Q: What does PBEsol give for AlCuRu2 (I-4m2)?
A: The density is 9.347 g/cm³, the mean distance to the nearest neighbour is 2.622 Å, the lattice constant a is 3.784 Å, the lattice constant c is 7.264 Å and the mean distance from the Ru site to its 12 nearest neighbours is 2.640 Å.

Task: estimate the PBEsol result for rock salt TaC (Fm-3m).
Answer: density 14.64 g/cm³, mean distance to the nearest neighbour 2.220 Å, lattice constant a 4.440 Å and mean distance from Ta to its 6 nearest neighbours 2.220 Å
Measurements on it find a density of 14.5 g/cm³ (fcc) and a = 4.456 Å.

Q: What does PBEsol give for RhCuAg2 (P4/mmm)?
A: The density is 10.93 g/cm³, the mean distance to the nearest neighbour is 2.695 Å, the lattice constant a is 2.717 Å, the lattice constant c is 7.867 Å and the mean distance from the Ag site to its 8 nearest neighbours is 2.702 Å.

Q: What does PBEsol give for Mo2NbW (Fm-3m)?
A: The density is 12.26 g/cm³, the mean distance to the nearest neighbour is 2.742 Å, the lattice constant a is 6.332 Å and the mean distance from the W site to its 8 nearest neighbours is 2.742 Å.

Q: What does PBEsol give for Lu3InC (Pm-3m)?
A: The density is 10.29 g/cm³, the mean distance to the nearest neighbour is 2.555 Å, the lattice constant a is 4.720 Å and the mean distance from the C site to its 6 nearest neighbours is 2.360 Å.

Q: What does PBEsol give for NbTaMo2 (Cmmm)?
A: The density is 11.85 g/cm³, the mean distance to the nearest neighbour is 2.741 Å, the lattice constant a is 3.195 Å, the lattice constant b is 4.584 Å, the lattice constant c is 8.914 Å and the mean distance from the Ta site to its 8 nearest neighbours is 2.767 Å.

Task: estimate the PBEsol result for CsCl-type LaIn (Pm-3m).
Answer: density 7.131 g/cm³, mean distance to the nearest neighbour 3.373 Å, lattice constant a 3.895 Å and mean distance from the In site to its 8 nearest neighbours 3.373 Å
Experimentally, it has a = 3.985 Å (CsCl type, 298 K).

Task: estimate the PBEsol result for ZnO (F-43m).
Answer: density 5.735 g/cm³, mean distance to the nearest neighbour 1.971 Å, lattice constant a 4.551 Å and mean distance from the O site to its 4 nearest neighbours 1.971 Å
Experimentally, it has a = 4.463 Å (zinc blende). Experimentally, ZnO (zincite, P63mc) has a density of 5.67 g/cm³.

Q: What does PBEsol give for CoAgAl3 (P3m1)?
A: The density is 5.444 g/cm³, the mean distance to the nearest neighbour is 2.472 Å, the lattice constant a is 4.137 Å, the lattice constant c is 5.097 Å and the mean distance from the Ag site to its 11 nearest neighbours is 2.690 Å.

Task: estimate the PBEsol result for TaWNbRu (F-43m).
Answer: density 14.65 g/cm³, mean distance to the nearest neighbour 2.740 Å, lattice constant a 6.328 Å and mean distance from the Nb site to its 8 nearest neighbours 2.740 Å

Q: What does PBEsol give for TiHfCP (P4/mmm)?
A: The density is 8.010 g/cm³, the mean distance to the nearest neighbour is 2.340 Å, the lattice constant a is 3.454 Å, the lattice constant c is 4.680 Å and the mean distance from the P site to its 6 nearest neighbours is 2.408 Å.

Task: estimate the r2SCAN result for TiBaF6 (R-3m).
Answer: density 4.356 g/cm³, mean distance to the nearest neighbour 1.989 Å, lattice constant a 7.396 Å, lattice constant c 7.224 Å and mean distance from the Ti site to its 6 nearest neighbours 1.876 Å
In the lab, TiBaF6 (R-3m) shows a = 7.368, c = 7.252 Å (BaSiF6 type).